Task: estimate the HSE12 result for Pb3CdSe4 in No. 12 ((010) plane strained biaxially by -1.5%) (remark: doubtful: the k-points may have missed a band edge, or a crossing of bands).
Answer: calculated electronic band gap 1.40 eV